First-principles data

Within r2SCAN with HSE06 band edges, the As_O defect in O3W (space group P21/c) (4e position, CN = 2 (W), average neighbour distance 1.91 Å) (remark: a lower state may be missing; a further charge may be stable; this method missed its lab check) is found to have a q_max (stable charge states) of 5 e and a lowest thermodynamically stable charge state of 4 e.
The Cl_C defect in B4C (space group Cm) (Wyckoff 2a site, 4-fold coordinated by B, mean neighbour distance 1.56 Å) was studied in r2SCAN with HSE06 band edges (remark: a further charge may be stable), where its q_max (stable charge states) equals 3 e.
Within r2SCAN with HSE06 band edges, the B_Hf defect in HfO4Zr (space group P-1) (ordered alloy) (remark: this method missed its lab check) is found to have a q_max (stable charge states) of 3 e and a lowest thermodynamically stable charge state of -1 e.
Within hybrid DFT (HSE06), the Ru_Ga defect in wurtzite GaN (remark: a lower state may be missing; a further charge may be stable) is found to have a q_max (stable charge states) of 2 e and a lowest thermodynamically stable charge state of -1 e.